Within RPBE on r2SCAN geometries, Bi_Hf substitutional defect in amorphous Hf41Si11N48 (averaged over the different sites) (remark: not checked against measurements; a learned potential made the glass; only 2 sites gave a value; sites were chosen for an easy hop of the host's atom) is found to have an attractive interaction energy with a neighbouring Hf vacancy (negative if repulsive) of -0.26 eV and a vacancy-hop activation energy relative to Hf self-diffusion (migration barrier difference minus binding energy) of -0.36 eV.